DFT results

Compound & Case & Method & Remark & Initial-state contribution to the O 1s binding energy shift from the average over O atoms in the defect-free film [eV] & Initial-state contribution to the O 1s binding energy shift, referenced to the same atom with no defect present [eV] \\
\hline
underdense amorphous InGaZnO4 of density 5.53 g/cm³ & O atom (bonded to 3 In and 1 Ga; 3.03 Å from the defect) at an O vacancy (charge 0; the missing O was bonded to 4 In; nearest metals In at 2.0 Å, In at 2.1 Å, In at 2.5 Å, In at 2.5 Å and Ga at 3.5 Å) & r2SCAN meta-GGA & not checked against measurements; a learned potential made the glass; with the core hole its sign may differ & -0.12 & 0.04 \\